{"compound": "(0001)-oriented trigonal cobalt silicide Co₂Si₃ surface", "space_group": "No. 164", "system": "13.9 Å thick", "method": "r2SCAN", "magnetic moment [μB per atom]": 0.1}
{"compound": "Mn2Hg5", "system": "(100) film, about 10 Å thick, with Ag for the outermost Hg", "method": "r2SCAN", "magnetic moment [μB per atom]": 1.2}
{"compound": "Mn-Co-Ni compound MnCo₄Ni₄", "system": "(100) surface slab, ca. 11 Å thick, in the ordered crystal's own setting", "method": "r2SCAN", "magnetic moment [μB per atom]": 1.6}
{"compound": "(001)-oriented monoclinic Ni-Cu compound Ni₂Cu surface", "space_group": "No. 15", "system": "8.1 Å thick", "method": "HSEsol", "remark": "doubtful: the cells may be in different spin or electronic states, so their differences needn't come from the stated change", "magnetic moment [μB per atom]": 0.6}
{"compound": "(110)-oriented tetragonal W-Fe-Pt compound WFePt₂ surface", "space_group": "No. 123", "system": "3.8 Å thick", "method": "HSE06", "remark": "doubtful: the run may have ended in a false, metastable or unconverged electronic or spin state", "magnetic moment [μB per atom]": 0.9}
{"compound": "FeNi5", "space_group": "P4/mmm", "system": "(110) surface, 10.4 Å film", "method": "PBEsol", "magnetic moment [μB per atom]": 1.0}
{"compound": "TiFe2Al", "space_group": "Fm-3m", "system": "(110) surface, 8.1 Å film", "method": "r2SCAN", "remark": "doubtful", "magnetic moment [μB per atom]": 0.5}
{"compound": "(100)-oriented tetragonal cesium gadolinium telluride CsGdTe₄ surface", "space_group": "No. 125", "system": "6.8 Å thick", "method": "HSE06", "magnetic moment [μB per atom]": 1.2}
{"compound": "(110)-oriented cubic manganese iridium silicide Mn₃IrSi surface", "space_group": "No. 198", "system": "8.8 Å thick", "method": "r2SCAN", "magnetic moment [μB per atom]": 2.4}
{"compound": "monoclinic Mn₃FeBC₃", "space_group": "No. 6", "method": "PBEsol", "magnetic moment [μB per atom]": 0.7}
{"compound": "(001)-oriented monoclinic Co-Ni compound CoNi surface", "space_group": "No. 12", "system": "7.5 Å thick", "method": "PBEsol", "magnetic moment [μB per atom]": 1.2}
{"compound": "(110)-oriented orthorhombic rubidium rhodium cobalt sulfide Rb₂RhCo₂S₄ surface", "space_group": "No. 69", "system": "9.8 Å thick", "method": "HSE06", "magnetic moment [μB per atom]": 0.4}
{"compound": "BaCoGe", "space_group": "P4/nmm", "system": "(101) surface, 14.8 Å film", "method": "r2SCAN", "remark": "doubtful: the cell isn't fully relaxed", "magnetic moment [μB per atom]": 0.2}
{"compound": "MnFeAs", "space_group": "F-43m", "system": "(110) surface, 7.7 Å film", "method": "r2SCAN", "remark": "doubtful", "magnetic moment [μB per atom]": 1.4}
{"compound": "TaCo3", "space_group": "P63/mmc", "system": "(0001) surface, 4.1 Å film", "method": "r2SCAN", "magnetic moment [μB per atom]": 0.7}
{"compound": "Cr2Te2BrI", "space_group": "Pmm2", "system": "sheet, 1 layer", "method": "r2SCAN+D3(BJ)", "magnetic moment [μB per atom]": 1.0}